DFT results

We ran PBE+D3 on a sheet of InSe and found that its ionization energy is 5.97 eV.
We ran r2SCAN on ordered SnSSe₀.₂₅Te₀.₇₅ [Cm] (remark: doubtful: it includes the strain energy of another functional's geometry) and found that its formation energy is -0.33 eV per atom.
We ran HSEsol on a freestanding sheet of GaTe (2L, parallel orientation, Te eclipsing Te) and found that its electron affinity is 3.80 eV.
When a freestanding sheet of ordered In₀.₅Ga₀.₅Se₀.₅Te₀.₅ (bilayer, one layer rotated by 180°, Se directly above Te) is calculated with HSE06@PBE, the calculated band gap is 0.70 eV.
When CoNiSi2Ge2 [P4mm] (1 + 1 superlattice) is calculated with revPBE, the density of states within about 0.4 eV of the Fermi level is 0.259 states/eV per atom.
We ran PBE on SbAsFeGaO6 [R3] (1 + 1 superlattice) (remark: not the ground state) and found that its magnetic moment is 0.50 μB per atom.
When InBAl2Sb2AsP [Pmm2] (1 + 1 superlattice) is calculated with PBEsol, the volume is 23.7 Å³ per atom.
We ran PBE+D3 on LiGaSeS [P2/m] (SL with (m, n) = (1, 1)) and found that its hole mass (harmonic mean over directions) is 0.438 m_e.
We ran Stillinger-Weber (force field) on ordered Cd₀.₅Hg₀.₅S₀.₅Se₀.₅ [P222₁] (SL with (m, n) = (1, 1)) and found that its bulk modulus is 58 GPa.
We ran MACE-MPA-0 (machine-learned potential) on LiBiTiSnO₆ [R3] (SL with (m, n) = (1, 1)) and found that its formation energy is -2.12 eV per atom.
When CdMgZn2Se4 [P3m1] is calculated with PBE+D3(BJ), the electron effective mass is 0.11 electron masses.
We ran LDA on a freestanding sheet of SnS₂ and found that its ionization energy is 6.93 eV.
We ran PET-OMat-S (machine-learned potential) on WMoCSi [P3m1] and found that its formation energy is -0.09 eV per atom.
When a sheet of WSeTe (two layers, turned 180°, Te over Se) is calculated with HSE06@PBE, the calculated band gap is 1.32 eV.
When ordered Cs₀.₂₅K₀.₂₅Na₀.₅Au [Pmmm] (SL with (m, n) = (1, 1)) is calculated with LDA, the calculated band gap is 0.00 eV.
We ran PBE+D3(BJ) on InAlGaN₂Sb [Cm] (SL with (m, n) = (2, 2)) (remark: doubtful: the k-mesh, or the interpolation on it, may be too coarse) and found that its density of states within about 0.4 eV of the Fermi level is 0.169 states/eV per atom.
When AgCuIn₂Se₄ [I-4] is calculated with PBE, the volume is 27.1 Å³ per atom.
We ran HSEsol on a sheet of GeSb2Se4 (remark: doubtful) and found that its electron affinity is 4.79 eV.
We ran rev-vdW-DF2 on ordered In₀.₇₅Ga₀.₂₅Te₀.₅S₀.₅ [P3m1] (remark: doubtful: the gap is so narrow that the bands may be inverted) and found that its hole mass (harmonic mean over directions) is 0.441 m_e.
We ran PBEsol on Cd₄AsPCl₂ [Pm] (SL with (m, n) = (2, 2)) and found that its density of states within about 0.4 eV of the Fermi level is 0.121 states/eV per atom.
When 4H-ZnS is calculated with HSE06@PBE, the calculated band gap is 3.45 eV. When it is measured, the band gap is 3.85 eV (4H).
When a freestanding sheet of BiSbTe₃ (untwisted bilayer, Te over a subsurface Te site of the other layer) is calculated with r2SCAN+D4, the calculated band gap is 0.62 eV.
We ran r2SCAN on L10 NiPd [P4/mmm] (1 + 1 superlattice) and found that its density of states within about 0.4 eV of the Fermi level is 1.153 states/eV per atom, its spin polarisation near the Fermi level is -73.44 % and its largest spin moment on one atom is 0.961 μB.
When TiNbTa₂Si₈ [C222] (SL with (m, n) = (1, 1)) is calculated with PET-OMAD-S (machine-learned potential), the formation energy is -0.63 eV per atom.